First-principles data

[DFT-r2SCAN] CuKS (Cmcm, orthorhombic): maximum phonon frequency at Γ (simulation cell) = 317.4 1/cm
[MACE-MPA-0 (machine-learned potential)] PdAuO2 (P2/m): maximum phonon frequency at Γ (simulation cell) = 509.6 1/cm
[DFT-HSE06] LaOPb (P4/nmm, tetragonal): maximum phonon frequency at Γ (simulation cell) = 500.3 1/cm
[DFT-r2SCAN] AlGa2In5N8 (P1, triclinic): maximum phonon frequency at Γ (simulation cell) = 671.5 1/cm, mixing enthalpy with respect to Pmn21 GaAl3N4 and Pmn21 GaIn3N4 = 14.71 meV per atom
[DFT (LDA)] In4NPSb2 (I-4, tetragonal): maximum phonon frequency at Γ (simulation cell) = 485.7 1/cm
[r2SCAN+D3(BJ)] At2Zn (P-3m1, trigonal): maximum phonon frequency at Γ (simulation cell) = 147.4 1/cm
[DFT-PBEsol] KPSSe (Cc, monoclinic), same cell size and shape as KSeAsS: maximum phonon frequency at Γ (simulation cell) = 539.3 1/cm
[PET-OMAD-S+D3(BJ) (machine-learned potential)] cubic perovskite barium metatitanate: maximum phonon frequency at Γ (simulation cell) = 758.4 1/cm
[rigid-ion Morse (force field)] GeMg2O6Sn (C2/m, monoclinic): maximum phonon frequency at Γ (simulation cell) = 827.9 1/cm
[DFT-r2SCAN] AuFrS (Cmcm, orthorhombic): maximum phonon frequency at Γ (simulation cell) = 336.4 1/cm
[GFN1-xTB (tight binding)] B3NP2 (Cmcm, orthorhombic): maximum phonon frequency at Γ (simulation cell) = 1104 1/cm
[MACE-MPA-0 (machine-learned potential)] Mn3Pb (P4mm), on the lattice of Mn3Sn (remark: doubtful): maximum phonon frequency at Γ (simulation cell) = 179.9 1/cm
[BEEF-vdW] BGaN2 (P-4m2, tetragonal): maximum phonon frequency at Γ (simulation cell) = 919.4 1/cm
[SevenNet-0+D3(BJ) (machine-learned potential)] Cs2H2SeTe (P1, triclinic): maximum phonon frequency at Γ (simulation cell) = 2369 1/cm
[vdW-DF2] BaHf2O6Sr (R3, rhombohedral): maximum phonon frequency at Γ (simulation cell) = 635.9 1/cm
[DFT-r2SCAN] LuNbS4 (I4_1/a, tetragonal): maximum phonon frequency at Γ (simulation cell) = 418.4 1/cm
[DFT-PBEsol] ScAgF4 (P4/mmm): maximum phonon frequency at Γ (simulation cell) = 478.5 1/cm
[DFT (LDA)] AlGaIn2Sb4 (Amm2, orthorhombic): maximum phonon frequency at Γ (simulation cell) = 306.7 1/cm, mixing enthalpy with respect to Amm2 In3AlSb4 and Amm2 Ga3AlSb4 = 5.682 meV per atom
[DFT-r2SCAN] K2NaLiTeSe (I212121): maximum phonon frequency at Γ (simulation cell) = 290.1 1/cm, mixing enthalpy with respect to P-4m2 K2NaLiTe2 and P-4m2 K2NaLiSe2 = 11.70 meV per atom
[DFT-PBEsol] Ge3Ni4Sn5 (P-43m, cubic): maximum phonon frequency at Γ (simulation cell) = 219.2 1/cm, mixing enthalpy with respect to Fm-3m NiSn2 and Fm-3m NiGe2 = 38.15 meV per atom
[MACE-MPA-0 (machine-learned potential)] Al2Mg2MnRu (Cmmm, orthorhombic): maximum phonon frequency at Γ (simulation cell) = 340.8 1/cm, mixing enthalpy with respect to Pmmm MgRuAl and Pmmm MgMnAl = -40.18 meV per atom
[DFT-HSE06] AgBa2Cd2CuS5 (Cm, monoclinic): maximum phonon frequency at Γ (simulation cell) = 302.6 1/cm, mixing enthalpy with respect to C2/m Ba2Cu2Cd2S5 and C2/m Ba2Ag2Cd2S5 = 4.323 meV per atom
[DFT-r2SCAN] beryllium silicon nitride (BeSiN2) (I-42d, tetragonal): maximum phonon frequency at Γ (simulation cell) = 992.5 1/cm
[PET-OMAD-S (machine-learned potential)] BaRh2GeAs (Fmm2): maximum phonon frequency at Γ (simulation cell) = 260.5 1/cm